We ran r²SCAN on r²SCAN+rVV10 geometries on a Zn atom (bonded to 2 C, and to O and 2 Zn of the surface) of intact adsorbed ZnEt2 on hydroxylated wurtzite ZnO(0001) with a bridging OH density of 5.6 × 10¹⁴ cm⁻² (0.92 nm⁻² coverage) (remark: the slab has an unscreened polarization field; at best metastable, as a reacted form is lower; a bond of the surface opens) and found that its Bader charge of Zn (ground state) is 0.95 e, its Bader charge of Zn (with the core hole, counting its charge) is 1.47 e and its adsorbate's gain of Bader electrons with the core hole (which overstates the charge transfer) is 0.26. When Zn migration by the vacancy mechanism in NbN (P-6m2) (on Nb's site, paired with a vacancy of Nb) is calculated with r2SCAN meta-GGA, the Bader charge of Zn (in the lowest state) is 0.97 e, the magnetic moment of Zn (in the lowest state) is 0.05 μB, the relaxation volume (in the lowest state) is -5.8 Å³, the shortest Zn-N distance (in the lowest state) is 2.21 Å and the shortest Zn-Nb distance (in the lowest state) is 2.76 Å. When an In_Zn center in zinc blende ZnSe (F-43m) (charge +1, atom: Zn with 4 Se at 2.44 to 2.49 Å, 4.1 Å from the defect) is calculated with r2SCAN meta-GGA, the Bader charge of Zn (ground state) is 0.80 e and the change in the Bader charge of Zn (from the perfect crystal) is 0.00 e. When a Zn atom (in C2H5Zn; bonded to C, and to 3 O of the surface) of the adsorbed product of the step O-H* + ZnEt2 → O-ZnEt* + C2H6 on TiN(111) with a complete O monolayer at the would-be N positions and 1/3 ML of H bound to O (1.08 nm⁻² coverage) is calculated with r²SCAN on r²SCAN+rVV10 geometries (remark: an idealized termination; the product may have lower forms), the Bader charge of Zn (ground state) is 1.04 e, the Bader charge of Zn (with the core hole, counting its charge) is 1.57 e and the adsorbate's gain of Bader electrons with the core hole (which overstates the charge transfer) is 0.42.